{"compound": "orthorhombic Al2InP2As", "space_group": "Imm2, #44", "method": "r²SCAN", "remark": "doubtful", "harmonic mean of the directional hole effective masses [m₀]": 0.537}
{"compound": "orthorhombic Ni2FeMn", "space_group": "Pmmm, #47", "method": "SevenNet-l3i5 (machine-learned potential)", "G_Hill [GPa]": 64.36, "Hill-averaged Young's modulus [GPa]": 167.6}
{"compound": "Cd3Se2Te", "space_group": "P3m1", "system": "+3% biaxial strain in the (0001) plane", "method": "PBEsol", "remark": "doubtful: the gap is so narrow that the bands may be inverted", "harmonic mean of the directional hole effective masses [m₀]": 0.159}
{"compound": "rhombohedral HAsTe3", "space_group": "R-3, #148", "method": "PBEsol", "enthalpy of formation [eV/atom]": 0.23}
{"compound": "rhombohedral MgGeTi2O6", "space_group": "R3, #146", "method": "HSE06", "calculated min. direct gap [eV]": 2.954}
{"compound": "BaZnF4", "space_group": "Cmc21", "method": "PBE", "calculated band gap [eV]": 4.53}
{"compound": "orthorhombic VSn11O24", "space_group": "Pmm2, #25", "method": "PBE", "volume [Å3/atom]": 12.2}
{"compound": "cubic vanadium(IV) carbide", "system": "(001) biaxial strain, ε = +2%", "method": "PBEsol", "remark": "without LO-TO splitting", "ω_max(Γ) [cm^-1]": 595}